DFT results

| compound | space group | functional | result |
|---|---|---|---|
| HgGeI2 | R3m | r2SCAN+rVV10 | Hg-site V_zz -1.66 ×10²¹ V/m²; electric field gradient asymmetry η at the mercury nucleus 0.00; Hg NQCC (absolute value) 15.5 MHz; highest zero-field quadrupole resonance frequency of the Hg nuclei 7.76 MHz |
| Al4Pt2Rh | R-3m | DFT-r2SCAN | Pt-site V_zz -3.62 ×10²¹ V/m²; electric field gradient asymmetry η at the platinum nucleus 0.00 |